We ran r2SCAN+rVV10 on the etch step (*N)2(*NH)SiH + HF(g) + H2O(g) → (*N)2SiHF···*NH2 + H2O(g) (HF adding across the Si-N back bond (to *NH), with H2O as the proton's relay) on β-Si3N4(0001) with 6.0 NH2 and 6.0 NH per nm² (1.50 nm² cell) and found that its Si-F distance at the transition state (a bond that the reaction forms) is 3.14 Å, its O-H distance at the transition state (a bond that the reaction forms) is 1.27 Å, its N-H distance at the transition state (a bond that the reaction forms) is 1.17 Å, its scissile F–H bond length in the transition structure is 1.09 Å, its scissile O–H bond length in the transition structure is 1.42 Å and its ν_imag(TS) (lower bound) is 573 cm⁻¹. When the etch step (*O)2Si(OH)2 + HF(g) → (*O)SiF(OH)2 + *OH (HF breaking the Si-O back bond; once the site has reacted with 1 H2O) on α-cristobalite SiO2(101) with 4.9 single silanols per nm² (1.63 nm² cell) is calculated with r2SCAN+rVV10, the Si-F distance at the transition state (a bond that the reaction forms) is 1.93 Å, the O-H distance at the transition state (a bond that the reaction forms) is 1.13 Å, the scissile F–H bond length in the transition structure is 1.24 Å, the scissile Si–O bond length in the transition structure is 1.79 Å and the ν_imag(TS) (lower bound) is 523 cm⁻¹. When the etch step (*O)2(*SiF)SiF + F(g) → (*O)(*SiF)SiF2 + *O• (F• breaking the Si-O back bond, from the Si side; O inserted in two of its back bonds) on dimer-reconstructed Si(100)-(2×1) surface with each dimer atom capped by one F (surface unit cell of 1.18 nm²) is calculated with r2SCAN+rVV10 (remark: its electronic state is in doubt; the saddle covers only a later part of the step), the r(Si-F) at the TS, bond formed is 1.69 Å, the r(Si-O) at the TS, bond broken is 1.84 Å and the lower bound on ν‡, the imaginary frequency at the saddle point is 105 cm⁻¹.